| Compound | Theory | Remark | Binding energy of the free neutral atom to the sheet (positive if bound) [eV] |
|---|---|---|---|
| adsorbed aluminum atom on freestanding single-layer arsenene (β phase) | HSE | depends on the cell's size; not checked against measurements | 1.44 |
| N adsorbed on free-standing monolayer 1T-HfSe$_2$ | rev-vdW-DF2 | the same atoms are lower as another defect; not checked against measurements | 2.24 |
| W interstitial embedded within the layer of free-standing monolayer WSi$_2$N$_4$ | r2SCAN+rVV10 | the same atoms are lower as another defect; not checked against measurements | -2.10 |